Calculated properties

Li2PbPdCl8 in P-1 was studied in r2SCAN+rVV10 shifted to the HSE06 gap, where its refractive index at long wavelengths equals 2.23, its electronic permittivity equals 4.97, its refractive index at 589 nm equals 2.65, its birefringence at long wavelengths equals 0.098, its birefringence at 589 nm equals 0.405 and its onset of direct absorption at 1 per μm equals 1.73 eV.